First-principles data

Compound	Space group	Functional	Result
MgTi2MnIr2Al2	P-4m2	r2SCAN	density of states at the Fermi level 0.24 per eV per atom
NaHgNpCl6	P312	r2SCAN+rVV10 shifted to the HSE06 gap	calculated excess of the optical onset over the energy gap 0.34 eV; optical absorption edge at 10 μm⁻¹ (direct transitions only) 1.07 eV; optical absorption coefficient for vertical transitions at a wavelength of 589 nm 0.00 per μm; ideal PCE at 0.5 μm absorber thickness (direct transitions only) 9.8 %
TlBiSiS4	P21/c	r2SCAN+rVV10	V/N 25.1 A^3/atom
CaMg2MnSe4	I4/mmm	r2SCAN	NN Mn–Se separation 2.63 Å; NN Mg–Se separation 2.76 Å; NN Ca–Se separation 2.81 Å
Pt4Si	I4/m	r2SCAN	density of states at the Fermi energy including spin-orbit interaction 0.54 per eV per atom; spin-orbit-corrected cohesive energy E_coh 5.38 eV per atom
Sc6AgTe2	Pnma	r2SCAN	modulus of elasticity in shear 39.4 GPa; Young modulus 99.8 GPa; Poisson ratio 0.27; density 4.95 g/cc; hydrostatic bulk modulus 71.2 GPa; universal anisotropy factor AU 0.25
La3Ni4Al4	I-43m	r2SCAN	reflectivity at 450 nm 51 %; reflectivity at 550 nm 53 %; reflectivity at 633 nm 55 %; reflectivity at 650 nm 55 %
Hf2ZrZn3	P4/mmm	r2SCAN	5d-projected electron count per Hf site in the occupied bands 3.6; occupied Hf 5d band centre relative to EF -1.99 eV; 4d-projected electron count per Zr site in the occupied bands 3.5; occupied Zr 4d band centre relative to EF -1.72 eV; 3d-projected electron count per Zn site in the occupied bands 9.9; occupied Zn 3d band centre relative to EF -7.40 eV